F interstitial at the Σ3 (111)[1-10] symmetric tilt grain boundary of CsCl-type RuAl, solute coverage 1.62 atoms/nm² | PBEsol (remark: not checked against measurements) | segregation energy from the same sort of site in bulk RuAl (negative if bound) (most stable site): -2.63 eV